[RPBE at r2SCAN's lattice] baddeleyite-type HfO2, defect pair of substitutional carbon on the oxygen site and substitutional silicon on the hafnium site, charge +3, at a 3-fold site of O, C1 symmetry, local vibrational mode: the highest of 2, mainly a stretch of O-C (remark: its lab check passed, but had no case like this): wave number within the harmonic approximation = 1244 cm⁻¹
[r2SCAN+rVV10] amorphous SiO2 surface with 4.1 OH groups per nm², band of the Si-O stretch of O bonded to Hf and Si (mixed with the Si-O stretch of OH bonded to Si; motion of the slab's own bonds; one mode per cell) at the reacting site before the step O-H* + O-Hf(C5H5)(NMe2)2* → (O)2Hf(C5H5)(NMe2)* + HNMe2 (earlier: HfCp(NMe2)3 binds at O-H and loses NMe2 as HNMe2), 1.5 nm² cell (remark: such values missed their lab check in r2SCAN+rVV10; one small patch, and a learned potential made the glass): wave number (harmonic) = 984 cm⁻¹, harmonic wavenumber after deuteration (H → D) = 984 cm⁻¹